DFT results

At the HSE06 on r²SCAN geometries level, an O atom (bonded to 1 In, 1 Ga and 2 Zn; 2.58 Å from the defect) at interstitial H (charge +1; as a hydroxyl; nearest metals Ga at 2.4 Å, Zn at 2.5 Å, In at 2.9 Å, Zn at 2.9 Å and Zn at 3.0 Å) in low-density amorphous InGaZnO4 (5.24 g/cm³) (remark: such values missed their lab check; a learned potential made the glass; includes a lasting rearrangement of the glass) shows a nuclear quadrupole coupling constant C_Q of ¹⁷O of -2.58 MHz.